Calculated properties

According to GAM, Rh2As (Fm-3m) has an electronic density of states near the Fermi level (within about 0.2 eV) of 0.388 states/eV per atom, an average electron speed at the Fermi level of 7.230 10⁵ m/s, a Drude plasma energy ħω_p averaged over directions of 5.936 eV and a direction-averaged ρλ of 10.46 10⁻¹⁶ Ω m².